First-principles data

Calculations on Lu on Hf's site next to W on Hf's site in monoclinic HfO2 in P21/c (charge -1, spin 1, about C1 symmetry, nucleus: Hf with 7 O at 2.04 to 2.24 Å, 3.4 Å from the atom with the most spin) with r²SCAN on HSE06 geometries (remark: hardly checked against measurements for such a metal; the isotropic part lacks core polarization) yield an isotropic ¹⁷⁷Hf hyperfine coupling a of 5.21 MHz and an axial ¹⁷⁷Hf hyperfine coupling b (A∥ = a + 2b) of 0.16 MHz.